Simulation summary

Within PET-OMAD-S (machine-learned potential), SnCd6S3Se4 in Cm, monoclinic (-2% biaxial strain in the (001) plane) is found to have a strain energy of 5.987 meV atom⁻¹ and an average in-plane stress (tensile positive) of -2.282 GPa.